{"formula": "La2AsS", "sg": "R-3m", "xc": "r²SCAN+rVV10", "E_f [eV atom⁻¹]": -2.18}